bare hexagonal La2O3(0001) surface, Cl atom (bonded to 3 La of the surface) of reacted SiMe3Cl (split into C3H9Si (on O) and Cl (on La)), 0.83 nm⁻² coverage by PBEsol ΔSCF on r2SCAN+rVV10 geometries (remark: its lab check passed, but had no case like this; other products may be lower; a little less sure, as it converged slowly) → core-level Cl 2p3/2 binding energy (from the vacuum level of the adsorbate-free surface, calibrated to one measured line) 202.44 eV
amorphous phase of In-Ga-Zn-O with 1:3:6 cation stoichiometry, interstitial H (charge -1; with two electrons trapped on metals) by r²SCAN (remark: not checked against measurements; a learned potential made the glass; with the core hole its sign may differ; some sites may ionize in a larger cell; some sites include a lasting rearrangement of the glass; most sites are probably less stable than at charge +1) → scatter (1σ) of the initial-state O 1s binding-energy shift (among 32 sites, each averaged over the O other than a hydroxyl's within 4 Å of the defect, relative to the same atoms without it) 0.11 eV
a-SiO2 (4.1 OH/nm²), band of the N-C stretch of CH3 bonded to N (mixed with the N-C stretch of CH2 bonded to C and N; one mode per cell) at the reacting site before the step O-H* + (O)2Hf(NEtMe)2* → (O)3Hf(NEtMe)* + HNEtMe (earlier: Hf(NEtMe)4 binds at O-H and loses NEtMe as HNEtMe, then the grafted group loses NEtMe as HNEtMe to another O-H), slab model with a cell area of 1.5 nm² by GGA-PBEsol (remark: not checked against measurements; one small patch, and a learned potential made the glass) → infrared intensity (per cell, field normal to the surface) 12 km/mol
fluorinated w-ZnO(10-10), 11.9 F nm⁻², O atom (in C5H7O2; bonded to C, and to Zn of the surface; accepting an H bond from O) of reacted acetylacetone (enol) (split into C5H7O2 (on Zn) and H (on O)), 0.75 nm⁻² coverage by r2SCAN+rVV10 (remark: the surface is metastable, as it has a lower form; other products may be lower) → bond length O-C 1.29 Å, bond length O-Zn (to the surface) 2.03 Å, hydrogen-bond length from H to its acceptor (accepted from O) 1.51 Å, height above the adsorbate-free surface's top heavy atom -0.1 Å
Cu(NO3)3(H2O)3⁻ (aq), octahedral, doublet, ligand bound by 3 O; ligand, in any protonation state: nitrate by ωB97M-V/SMD//B3LYP-D4 with 12 explicit outer waters → total intrinsic atomic orbital charge on the outer waters -0.02 e
GaSe-type In2SeTe homobilayer with Te-terminated inner faces and Se-terminated outer faces in AbbA BccB stacking, In pairs in the middle of each layer, stacking written from the bottom layer up, anion sites capitalized by LDA (remark: not checked against measurements) → interlayer spacing between the facing atomic planes 3.136 Å, electrostatic potential step (vacuum above minus below) -46.0 mV, interlayer shear mode of rigid layers 13.8 cm-1, interlayer breathing mode of rigid layers 23.0 cm-1, mean electrostatic potential at the upper layer's atoms minus the lower's -47.0 mV
SiH2(NHtBu)2 adsorbed on hydroxylated rutile SnO2(110), with 4.7 terminal OH and 4.7 bridging OH per nm², coverage 0.58 per nm², intact by r2SCAN+rVV10 (remark: not checked against measurements; depends on the slab's thickness; at best metastable, as a reacted form is lower in r2SCAN+rVV10) → adsorption energy (negative if bound) -0.92 eV
a Si dangling bond (backed by three C) near the interface of nitrided SiO2 on the polar faces of 4H-SiC, 0.7 Å into the 4H-SiC from interface 1, the Si face, (0001), of 4H-SiC against nitrided SiO2, total charge 0, reaction: Si-H + HCl → Si-Cl + H2 by r²SCAN (remark: one path at one site in one model; not checked against measurements) → energy of the initial state relative to the neutral passivated site alone and HCl in the gas 1.38 eV, energy of the transition state relative to the neutral passivated site alone and HCl in the gas 2.47 eV, reaction energy from separated reactants to separated products -0.51 eV
silicon, interstitial F complexed with a substitutional C dopant, net magnetization 0 μB (q = +1), 1 μB (q = 0) by HSE06 (remark: one charge is never the lowest (negative U); from an extrapolated curve; such barriers missed their lab check, and real ones can be far lower) → classical capture barrier from the configuration-coordinate curves (electron capture at charge +1) 0.00 eV, classical capture barrier from the configuration-coordinate curves (hole capture at charge 0) 0.56 eV
amorphous phase of In-Ga-Zn-O with 3:2:1 cation stoichiometry, Zn atom (bonded to 4 O; 3.99 Å from the defect) at an O vacancy holding one H (charge -1; as H on metal; the missing O was bonded to 2 In, 1 Ga and 1 Zn; nearest metals Ga at 1.9 Å, Zn at 2.1 Å, In at 2.2 Å, In at 2.4 Å and In at 3.6 Å) by LAK on r2SCAN geometries (remark: such values missed their lab check; a learned potential made the glass; it may ionize in a larger cell; metals trap two of the electrons, and in HSE06 such forms are almost never as stable as charge +1) → quadrupole coupling C_Q of ⁶⁷Zn 23.0 MHz
the aqueous cleavage of the Ge-Ge bond of Ge(OH)2-Ge on an edge of a ten-atom cage cut from germanium and capped with H, as on a (100) face (a cluster model of germanium) by water, 3 further explicit waters, in pure water, direct path with no adduct by PBE0-D3(BJ)/SMD//B3LYP-D4 (remark: this method missed its lab check; rough, as its top isn't a saddle; ωB97M-V's barriers for Ge and SiGe are far above those from measured etch rates) → Gibbs energy barrier at 25 °C (largest rise from the reactants or any minimum reached first) 129.0 kJ/mol, log10 of the Eyring rate per bond in s⁻¹ (25 °C, in pure water) -9.8
the aqueous oxidation of the Si-Si bond of SiH2-SiH2 in the ring SiH2(SiH2)4 (a cluster model of amorphous silicon) by peracetic acid, 3 further explicit waters, etchant at 1 mol/L, multistep oxidation by PBE0-D3(BJ)/SMD//B3LYP-D4 (remark: this method missed its lab check; in ωB97M-V/SMD it lies below a neighboring minimum, so is no barrier from that side) → Gibbs energy of the first transition state relative to the separated reactants (Si-O forms and 3 H transfers, 25 °C) 90.8 kJ/mol
gallium nitride, Ga-site vacancy complexed with a F substitutional on N, ground-state structure at each charge state q by DD-r2SCAN (remark: not checked against measurements) → relaxation volume (charge -1, Fermi level at the valence band top) 4.3 Å³, relaxation volume (charge -1, Fermi level at the conduction band bottom) -1.8 Å³, slope of the formation energy with tensile biaxial strain in the (001) plane (charge -1, Fermi level at the valence band top) -71 meV/%, slope of the formation energy with tensile strain under uniaxial stress along [100] (charge -1, Fermi level at the valence band top, minimum over orientations) -24 meV/%, slope of the formation energy with tensile strain under uniaxial stress along [100] (charge -1, Fermi level at the valence band top, maximum over orientations) -24 meV/%
pristine (-111) facet of m-ZrO2, O atom (in C12H10Co2O6; bonded to C; one of 4 alike) of reacted dicobalt hexacarbonyl tert-butylacetylene (rearranged), 0.75 nm⁻² coverage by r2SCAN ΔSCF on r2SCAN+rVV10 geometries (remark: its lab check passed, but had no case like this; other products may be lower; less sure, as electrons probably drifted into a level that the hole pulls down) → core-level O 1s binding energy (from the vacuum level of the adsorbate-free surface, calibrated to one measured line) 538.98 eV, core-level O 1s binding-energy shift (relative to the substrate's own line) 3.83 eV, final-state (screening) part of the O 1s shift (relative to the substrate's own line) 0.75 eV
gas-phase electron-impact dissociative ionization of NbF5·py to neutral NbF5 + pyridine⁺, with 2 electrons outgoing, py: pyridine by ωB97M-V//ωB97X-D3(BJ) (remark: not checked against measurements) → thermochemical threshold energy at 0 K 10.44 eV
a-Ga-Zn-O (cation ratio Ga:Zn = 5:1), O atom (bonded to 4 Ga; 3.54 Å from the defect) at an O vacancy holding one H (charge -1; as H on metal; the missing O was bonded to 2 Ga and 1 Zn; nearest metals Ga at 1.4 Å, Ga at 1.8 Å, Zn at 2.8 Å, Ga at 3.2 Å and Ga at 3.3 Å) by r²SCAN (remark: such values missed their lab check; a learned potential made the glass; metals trap two of the electrons) → quadrupole coupling C_Q of ¹⁷O -2.08 MHz, field-gradient asymmetry η 0.11
a shorted capacitor of polar (Pca21) Hf0.5Zr0.5O2 (001) between Cr(110) electrodes, 8 cation planes thick, ordered alloy, bcc Cr strained to fit the film, abrupt single-domain model, polarization counted from cubic fluorite, planes counted from the interface that the polarization points away from by r2SCAN+rVV10 (remark: not checked against measurements; the electrode is strained by up to 5.4%) → out-of-plane polar cation-anion offset in cation plane 2 0.28 Å, out-of-plane polar cation-anion offset in cation plane 3 0.30 Å, out-of-plane polar cation-anion offset in cation plane 4 0.30 Å, out-of-plane polar cation-anion offset in cation plane 5 0.31 Å, out-of-plane polar cation-anion offset in cation plane 6 0.31 Å, out-of-plane polar cation-anion offset in cation plane 7 0.32 Å
β-Si3N4 (0001) surface with NH2 and NH densities of 6.0 and 6.0 nm⁻², respectively, reaction N-H* + Co(iPr-amd)2 → N-Co(iPr-amd)* + HiPr-amd (first ligand exchange; iPr-amd = N,N'-diisopropylacetamidinato), 1.50 nm² simulation cell by r2SCAN+rVV10 (remark: not checked against measurements) → desorption energy of the gaseous product 1.02 eV
nickel monosilicide (Pnma), free-standing 1.17 nm thick (010) film, thickness: 7 atomic layers, adsorbate: Cl (ordered, top side only), coverage: 3.5 atoms/nm² by r²SCAN → relaxed interlayer spacing (layers 1 and 2 from the top) 1.517 Å, relaxed interlayer spacing (layers 2 and 3 from the top) 1.660 Å, relaxed interlayer spacing (layers 3 and 4 from the top) 1.660 Å
gaseous TaCl(OH), name: chloro(hydroxo)tantalum by binary-encounter-Bethe (BEB) theory on Hartree-Fock orbitals with an ωB97M-V threshold (remark: not checked against measurements; a ground state's spin is unsure) → electron-impact ionization rate coefficient (Maxwellian electrons, kT = 2 eV) 7.9e-16 m³/s
indium gallium zinc oxide (R3m), vacancy on O's site, ordered model, O site coordinated by 1 Ga and 3 Zn, charge state +2 by PBEsol (partly with r2SCAN force constants) + T-matrix (remark: not checked against measurements; the defect's scattering is probably a little low; a charged defect's resonance can depend on the cell's size; the real, disordered material conducts heat much less well; a lower structure may have been missed; this charge state may not be the stable one) → lowest resonant phonon-scattering frequency (sharp or broad, from the scattering phase shifts) 2.3 THz
amorphous Ga2O3, O atom (bonded to 3 Ga; 3.89 Å from the defect) at interstitial H (charge -1; as a hydroxyl; nearest metals Ga at 2.4 Å, Ga at 2.5 Å, Ga at 2.7 Å, Ga at 3.3 Å and Ga at 3.3 Å) by HSE06 on r2SCAN geometries (remark: such values missed their lab check; a learned potential made the glass; metals trap two of the electrons; includes a lasting rearrangement of the glass) → quadrupole coupling C_Q of ¹⁷O 6.76 MHz
Ti substituting for Co at the coincidence interface of Si-terminated CoSi2(111) with Ti(0001), Γ = 1/0.86 atoms/nm², 7:12 interface supercell, twisted by 10.9°, Ti lattice strained -2.2% and -2.2% by r²SCAN (remark: not checked against measurements; an idealized interface, with no sites tried inside the Ti; the partner has distorted; the host has moments that may be an artifact; the interface was relaxed in a higher electronic state; the conductor would break within itself first) → free-surface segregation energy from its most stable form, off the lattice sites beside an empty Co site, in bulk CoSi2 (negative if bound) (solute on the CoSi2 fracture surface) -0.38 eV
AlHCl2 adsorbed on Al/Cu-terminated θ-CuAl2 (101) slab by detailed balance with unit sticking on r2SCAN+rVV10//rev-vdW-DF2 (remark: the same calculation in rev-vdW-DF2 missed its lab check on binding energies) → log10 of the desorption rate constant in s⁻¹ (200 °C) 0.5, log10 of the desorption rate constant in s⁻¹ (300 °C) 3.3, log10 of the desorption rate constant in s⁻¹ (400 °C) 5.3